a regular Si-O bond near the interface of HfO2/nitrided SiO2 on Si(001), 1.4 Å into the amorphous SiO2 from interface 2, the first interface of SiO2 with HfO2, total charge 0, reaction: among the atoms of Si-O + a free H atom, a step that breaks Hf-O and Hf-O and forms Hf-O, Hf-O, Hf-O and O-H by r²SCAN+rVV10 (remark: one path at one site in one model; a more direct path may be much lower; the path may cross electronic states; may include a change elsewhere in the stack; not checked against measurements) → transition-state energy with respect to the separated neutral site and free H atom 0.87 eV